* a 4-atom Ti cluster on bare GaN(10-10): r2SCAN+rVV10 (remark: this method missed its lab check; reactions weren't searched for, so a lower one may exist) energy of the configuration with broken surface bonds relative to the lowest-energy intact one -3.68 eV
* beta-N₄Si₃ (P6₃/m, hexagonal), Ti_Si–V_N pair, charge -3, spin 1, on the N site with 3 Si at a mean 1.74 Å, about Cs symmetry, nucleus: Si with 3 N at 1.79 to 1.84 Å and 1 Ti at 2.48 Å, 2.48 Å from the atom with the most spin, mean of 2 alike: DD-PBE0 on HSE06 geometries (remark: the ground state is unsure; the isotropic part lacks core polarization) isotropic hyperfine interaction with the ²⁹Si nucleus 63.6 MHz, silicon-29 dipolar hyperfine coupling constant (A∥ − A_iso)/2 -2.41 MHz
* O vacancy in the vicinity of the a-InGaZn₄O₇/a-Al₂O₃ interface, depth 2.2 Å from interface 1 into amorphous InGaZn₄O₇, site bonded to 4 Zn, E_F at VBM(a-InGaZn₄O₇), relative to gas-phase O₂ molecules: HSE06 hybrid DFT (remark: one site in one model; not checked against measurements) formation energy for a defect charge of +1 2.30 eV, formation energy for a defect charge of 0 3.94 eV
* amorphous InGaZnO₄ (a-InGaZnO₄), O atom (bonded to 2 In, 1 Ga and 1 Zn; 2.58 Å from the defect) at an O vacancy (charge +2; the missing O was bonded to 1 In, 2 Ga and 1 Zn; nearest metals Ga at 2.3 Å, In at 2.4 Å, Ga at 2.5 Å, Ga at 2.8 Å and Zn at 2.9 Å): r2SCAN meta-GGA (remark: such values missed their lab check; a learned potential made the glass) ¹⁷O C_Q 5.12 MHz, EFG asymmetry parameter η 0.62